Na2YAgI6 [R3] / LDA / hole mass (harmonic mean over directions) 0.837 m_e
TiNa2Cl6 [P-3m1, trigonal] / LDA / hole mass (harmonic mean over directions) 1.239 m_e
AgCuGa2S2Te2 [C2] / PBEsol / hole mass (harmonic mean over directions) 0.130 m_e / shear modulus (Hill average) 23.09 GPa / Young's modulus (Hill average) 61.67 GPa / highest zone-centre vibration of the computed cell 309.2 cm⁻¹ / Poisson's ratio (Hill average) 0.335 / longitudinal speed of sound in a polycrystal 4.100 km/s
Zn5MgS5Se [Cm, monoclinic] / MVS / hole mass (harmonic mean over directions) 0.509 m_e
AgCsF2 [R-3m, rhombohedral] / mTASK (remark: doubtful) / hole mass (harmonic mean over directions) 6.073 m_e
SnSrBa [P4/nmm, tetragonal] / r²SCAN / hole mass (harmonic mean over directions) 0.203 m_e
HgLiAgSiS4 [I-4, tetragonal] / mBJ / hole mass (harmonic mean over directions) 1.607 m_e
KSbS2 [P-3m1, trigonal] / WC / hole mass (harmonic mean over directions) 0.956 m_e
Be4ZnSe2Te3 [I-4m2, tetragonal] / LDA / hole mass (harmonic mean over directions) 0.311 m_e
HfRb2F4Cl2 [C2/m, monoclinic] / r²SCAN (remark: doubtful: two programs disagree under PBEsol) / hole mass (harmonic mean over directions) 6.109 m_e
GaLiAg2F6 [Fm-3m, cubic] / PBEsol (remark: doubtful) / hole mass (harmonic mean over directions) 2.597 m_e
MgCd3SSe3 [R3m] / TASK / hole mass (harmonic mean over directions) 0.473 m_e